At the rev-vdW-DF2 level, the H adatom on the stepped Rh(211) surface (least strongly bound atom of the H adlayer (15.5 nm⁻², 11 per cell), lowest-energy site, other adatoms remaining on the surface) shows a height of H above the clean surface's top atoms of -0.23 Å, a distance from H to the nearest Rh of 1.82 Å, a distance from H to the nearest other H of the layer of 2.46 Å and a Bader charge of H of -0.09 e. According to GGA-PBEsol, B diffusion along the Σ19 (116)[1-10] symmetric tilt grain boundary in bcc W (remark: the same calculation in r2SCAN missed its lab check; may depend on the cell's width) has an activation energy including any defect formation (along [33-1]) of 3.68 eV, an activation energy in the easiest direction minus the bulk's of -0.09 eV and an activation energy in the easiest direction minus the bulk's, plus the segregation energy of -4.13 eV. According to r2SCAN+rVV10 on rescaled rev-vdW-DF2 geometries, Sc substituting for one Al atom at a depth of 2.9 Å in Al-terminated NiAl(100) (remark: the same calculation in rev-vdW-DF2 missed its lab check on pure metals) has a segregation energy (from the like site 5.7 Å deep, negative if this site is favored) of -0.26 eV. According to RPBE ΔSCF on r2SCAN+rVV10 geometries, a W atom (in F5W; bonded to 5 F, and to Pt of the surface) of the adsorbed product of the step WF6 → WF5* + F* on clean Pt(111) (areal coverage of 0.94 per square nanometer) (remark: its lab check passed, but had no case like this; the program warned about the relaxation's electronic state; its calibration, in a metal, may not carry over; the product may have lower forms; less sure for a transition metal in a compound) has a core-level W 4f7/2 binding energy (from the Fermi level, calibrated to one measured line) of 34.45 eV. At the r²SCAN level, a Nb–C defect pair (Nb$_{\mathrm{Hf}}$–C$_{\mathrm{O}}$) in m-hafnium oxide (charge state +3, at the O site coordinated by 3 Hf at 2.04–2.14 Å) (remark: such values missed their lab check, which had only other elements) shows an initial-state Hf 4f binding-energy shift from the perfect crystal (one atom 3.1 Å from the defect's centre) of 0.93 eV, an initial-state Hf 4f binding-energy shift from the perfect crystal (one atom 3.2 Å from the defect's centre) of 0.76 eV, an initial-state Hf 4f binding-energy shift from the perfect crystal (one atom 3.3 Å from the defect's centre) of 0.43 eV and an initial-state Hf 4f binding-energy shift from the perfect crystal (one atom 4.2 Å from the defect's centre) of 0.58 eV. According to HSE, substitutional Cr on the La site in hexagonal lanthanum oxide (charge +1, spin 1, about C3v symmetry, nucleus: Cr with 4 O at 1.77 to 1.82 Å, part of the defect and with the most spin) (remark: transition-metal guests' couplings missed their lab check; the orbital term is left out, and may be large) has an isotropic ⁵³Cr hyperfine coupling a of 24.7 MHz and an axial ⁵³Cr hyperfine coupling b (A∥ = a + 2b) of -11.5 MHz. According to B3LYP-D4/C-PCM, the third transition state in the aqueous cleavage of the B-O bond of B(OH)2-OSi(OH)3 (a cluster model of borosilicate glass) by HF (no further explicit waters, etchant at 1 mol/L, associative path; at this point: B-O breaks and H transfer) has a B-O distance (bond to the leaving group) of 1.594 Å and a magnitude of the imaginary frequency of 1509 cm-1. At the ωB97M-V/SMD//B3LYP-D4 level, F⁻ attack on a Ge(OH)$_3$-OGe(OH)$_3$ cluster representing GeO$_2$ with Ge–O bond rupture in aqueous medium (+1 explicit H2O, [etchant] = 1 M, associative route) (remark: this method missed its lab check; with so few waters the barrier may be far off) shows a gas-phase electronic part of the Gibbs energy barrier at 25 °C of 65.5 kJ/mol, a continuum solvation part of the Gibbs energy barrier at 25 °C of -0.7 kJ/mol, a zero-point part of the Gibbs energy barrier at 25 °C of -4.7 kJ/mol, a thermal enthalpy part of the Gibbs energy barrier at 25 °C of -1.0 kJ/mol and an entropic (-TΔS) part of the Gibbs energy barrier at 25 °C of 1.9 kJ/mol.